Simulation summary

compound & space group & method & net spin moment [μ_B/atom] \\
\hline
CsNaRhH5 & Pma2 & DFT-r2SCAN & 0.00 \\
Ca2Mg2In & I4/mmm & DFT-r2SCAN & 0.00 \\
Li2YSbS4 & C2 & DFT-r2SCAN & 0.00 \\
sodalite-type Na4Ga3Ge3O12Cl & - & DFT-r2SCAN & 0.00 \\
ZnAu2Br3Cl & Ima2 & r²SCAN+rVV10 & 0.00 \\
LiSr2IrH6 & Fm-3m & DFT-r2SCAN & 0.00 \\
MoTc2Ge & Fm-3m & DFT-r2SCAN & 0.00 \\
TaOI3 & C2/m & r²SCAN+rVV10 & 0.00 \\
Sc3SnN & Pm-3m & DFT-PBEsol & 0.00 \\
InNbS2 & P-6m2 & rev-vdW-DF2 & 0.00 \\
Li2Au & I4/mcm & DFT-r2SCAN & 0.00 \\
GaAl & I4/mmm & DFT-PBEsol & 0.00 \\